Calculated properties

La3PdAl3Si2 (P-62m); MS1; E_form -0.7 eV per atom
NbSe2Br2 (P-1, triclinic); rVV10; calculated electronic band gap 0.8 eV
ordered AlAs0.4Sb0.6 (R-3m, rhombohedral); HSE12; D(E) averaged from about 0.2 eV below to about 0.2 eV above EF 0.312 states/eV per atom
Zr4InSiN2 (P-6m2, hexagonal); PET-OMat-S (machine-learned potential); E_form -1.2 eV per atom
Hf3TaTi6Ir2 (R3m, rhombohedral); r²SCAN+rVV10; D(E) averaged from about 0.4 eV below to about 0.4 eV above EF 1.095 states/eV per atom
LaGd2Al3Te6 (P1); PBEsol; polycrystalline shear modulus in the Voigt-Reuss-Hill approximation 37.34 GPa; modulus of elasticity (Hill average) 91.56 GPa; frequency of the highest optical mode at Γ in the computed cell 294.6 cm-1; maximum local spin moment 6.965 μ_B; mixing enthalpy with respect to Pm LaAlTe2 and Pm GdAlTe2 3.735 meV per atom; ν_VRH 0.226
LaScRu (P4/nmm, tetragonal); r2SCAN (remark: doubtful); room-temperature resistivity 54 μΩ cm
In4BiSb2Se (I-42m), -1% biaxial strain in the (100) plane; PET-OMAD-S (machine-learned potential) (remark: without LO-TO splitting); top zone-centre optical mode 178 cm-1
Sr2HFCl2 (P-4m2); PBEsol; me* 0.51 m_e
CuAl4InO8 (R3m, rhombohedral), in the CuAl4GaO8 lattice; HSE06 (remark: without LO-TO splitting); top zone-centre optical mode 820 cm-1
Sn2PbSi (C2/m); optB86b-vdW; D(E) averaged from about 0.4 eV below to about 0.4 eV above EF 0.220 states/eV per atom
CoAuIn3 (P3m1, trigonal), P = 6 GPa; MS2; D(E) averaged from about 0.2 eV below to about 0.2 eV above EF 0.309 states/eV per atom